DFT results

monoclinic Cd3Zn3S2Se4 (space group #6) by HSE06 (remark: doubtful: the k-mesh, or the interpolation on it, may be too coarse) → computed widest band gap in the vicinity of the Fermi level 1.756 eV
monoclinic ordered In0.625Ga0.375P (space group #8), O_i[0] defect, 32-atom supercell by HSEsol → computed widest band gap in the vicinity of the Fermi level 1.702 eV, computed gap between the highest occupied and lowest unoccupied levels 1.702 eV
In3GaAl4As8 (space group Pm), B substituting for Al (site 2 of 4), 12.5% B by TASK → computed widest band gap in the vicinity of the Fermi level 1.708 eV, computed gap between the highest occupied and lowest unoccupied levels 1.708 eV
trigonal MgZn2S3 (space group #157), V_S[0] defect (next to 1 Mg and 3 Zn), 36-atom supercell by AM05 → computed widest band gap in the vicinity of the Fermi level 2.110 eV, computed gap between the highest occupied and lowest unoccupied levels 2.110 eV
ferroelectric LiNbO3 (space group R3c), Te substituting for Nb, 25% Te by HSE06 → computed widest band gap in the vicinity of the Fermi level 2.478 eV, computed gap between the highest occupied and lowest unoccupied levels 0.673 eV, max. atomic spin moment m_s 0.160 μ_B [expt.: undoped LiNbO3 (R3c): band gap = 4.0 eV (approximate value)]
hexagonal ordered Rb0.5K0.5ScS2 (space group #187) by HISS → computed widest band gap in the vicinity of the Fermi level 3.341 eV, computed gap between the highest occupied and lowest unoccupied levels 3.341 eV
orthorhombic HfO2 (space group #29), Br_O defect (3-fold site), 1/16 substitution by evGW@r²SCAN → computed widest band gap in the vicinity of the Fermi level 3.715 eV, computed gap between the highest occupied and lowest unoccupied levels 1.584 eV [expt.: undoped HfO2 (phase not stated): band gap = 5.8 eV]
MnSbS2Cl (space group Pnma), P substituting for S (5-fold site), 1 in 16 by r2SCAN (remark: not the ground state) → computed widest band gap in the vicinity of the Fermi level 1.198 eV, computed gap between the highest occupied and lowest unoccupied levels 0.000 eV
monoclinic TiAl2Br8 (space group #15), Si_Al defect, 1/8 substitution by HISS (remark: doubtful) → computed widest band gap in the vicinity of the Fermi level 2.347 eV
monoclinic MgPb4Se5 (space group #12), Li_Pb defect (site 1 of 2), 1/12 substitution by HSE06 → computed widest band gap in the vicinity of the Fermi level 1.002 eV, computed gap between the highest occupied and lowest unoccupied levels 0.000 eV
orthorhombic Pb3Ti2SnO9 (space group #25), Cl_O defect (site 6 of 6), 1/18 substitution by HSE06 → computed widest band gap in the vicinity of the Fermi level 2.008 eV, computed gap between the highest occupied and lowest unoccupied levels 0.000 eV
monoclinic Li₃ScB₂O₆ (space group P2₁/c), Zn substitutional on B, 1 of 8 replaced by HSE06 → computed widest band gap in the vicinity of the Fermi level 4.809 eV, computed gap between the highest occupied and lowest unoccupied levels 1.767 eV, total magnetization of the cell 1 μ_B, max. atomic spin moment m_s 0.485 μ_B
trigonal La2YLu3O9 (space group #156), V_Y[0] defect, 60-atom supercell by HSE03 → computed widest band gap in the vicinity of the Fermi level 4.258 eV, computed gap between the highest occupied and lowest unoccupied levels 0.000 eV, total magnetization of the cell 3 μ_B, max. atomic spin moment m_s 0.581 μ_B
hexagonal Zn3STe2 (space group #186) by mBJ → computed widest band gap in the vicinity of the Fermi level 1.653 eV, computed gap between the highest occupied and lowest unoccupied levels 1.653 eV
tetragonal Ag3CuIn4Te8 (space group #81), Sb_Te defect (next to 1 Ag, 1 Cu and 2 In), 1/16 substitution by HSE06 → computed widest band gap in the vicinity of the Fermi level 0.688 eV, computed gap between the highest occupied and lowest unoccupied levels 0.000 eV
CdI2-type SiS2 (space group #164), Cd_Si defect, 1/9 substitution by LDA → computed widest band gap in the vicinity of the Fermi level 0.800 eV, computed gap between the highest occupied and lowest unoccupied levels 0.000 eV
2H-BaNiO3, Ga_Ni defect, 1/6 substitution by SCAN+rVV10 → computed widest band gap in the vicinity of the Fermi level 1.960 eV, computed gap between the highest occupied and lowest unoccupied levels 0.000 eV
In2Al2PAs3 (space group P-4m2), Sn substituting for P, 1 in 4 by r²SCAN+rVV10 (remark: doubtful) → computed widest band gap in the vicinity of the Fermi level 0.699 eV
monoclinic ordered In0.75Ga0.125Al0.125N (space group #6) by HSE06 → computed widest band gap in the vicinity of the Fermi level 1.160 eV, computed gap between the highest occupied and lowest unoccupied levels 1.160 eV
rhombohedral GeSb2Te4 (space group #160) by HSE06 → computed widest band gap in the vicinity of the Fermi level 0.424 eV, computed gap between the highest occupied and lowest unoccupied levels 0.424 eV
monoclinic Sn3Pt2S10 (space group #12), As_S defect (site 1 of 5), 1/30 substitution by r²SCAN+D3(BJ) → computed widest band gap in the vicinity of the Fermi level 0.882 eV, computed gap between the highest occupied and lowest unoccupied levels 0.142 eV
HP-Bi2O3 (space group #159), Cd_Bi defect (5-fold site), with 12.5% cadmium by HSE06 → computed widest band gap in the vicinity of the Fermi level 2.110 eV, computed gap between the highest occupied and lowest unoccupied levels 0.000 eV [expt.: Bi2O3 (phase not stated): band gap = 2.8 eV (n-type)]
NaIO3 (space group Pnma) by PBEsol → computed widest band gap in the vicinity of the Fermi level 3.648 eV, computed gap between the highest occupied and lowest unoccupied levels 3.648 eV
monoclinic Ca2MnSbO6 (space group #12), Ca_Sb[0] defect, 40-atom supercell by r²SCAN+rVV10 (remark: not the ground state) → computed widest band gap in the vicinity of the Fermi level 0.508 eV, computed gap between the highest occupied and lowest unoccupied levels 0.000 eV
Mg2ZnO3 (space group Cmmm), Cd substituting for Mg (site 1 of 3), 1 in 16 by DD-PBE0 → computed widest band gap in the vicinity of the Fermi level 4.847 eV, computed gap between the highest occupied and lowest unoccupied levels 4.847 eV
rhombohedral Sr3YRhO6 (space group #167) by r²SCAN+rVV10 → computed widest band gap in the vicinity of the Fermi level 2.639 eV, computed gap between the highest occupied and lowest unoccupied levels 2.639 eV
Pb2STe (space group P1), P substituting for S (site 2 of 3), 1 in 6 by PBEsol → computed widest band gap in the vicinity of the Fermi level 0.200 eV, computed gap between the highest occupied and lowest unoccupied levels 0.000 eV
Al4N3P (space group Pm) by r²SCAN+D3(BJ)-ATM → computed widest band gap in the vicinity of the Fermi level 1.043 eV, computed gap between the highest occupied and lowest unoccupied levels 1.043 eV
rhombohedral ordered Ga0.8Al0.2P0.4Sb0.6 (space group #160) by HSE06 → computed widest band gap in the vicinity of the Fermi level 0.233 eV, computed gap between the highest occupied and lowest unoccupied levels 0.233 eV
argutite (GeO2), Pt_Ge defect, 1/8 substitution by CAM-B3LYP → computed widest band gap in the vicinity of the Fermi level 6.822 eV, computed gap between the highest occupied and lowest unoccupied levels 6.822 eV [expt.: undoped GeO2 (rutile, P42/mnm): band gap = 4.68 eV]
monoclinic Sr2HfPtO6 (space group #12), V_O[0] defect (4-fold site), 30-atom supercell by HSE06 → computed widest band gap in the vicinity of the Fermi level 3.207 eV, computed gap between the highest occupied and lowest unoccupied levels 3.207 eV
orthorhombic BaSrSnO4 (space group #63) by B1WC → computed widest band gap in the vicinity of the Fermi level 4.189 eV, computed gap between the highest occupied and lowest unoccupied levels 4.189 eV